First-principles data

AlNiPt2Co2 (space group C2/m, no. 12), spins 120° spiral by PBEsol → mean nearest-neighbor separation 2.551 Å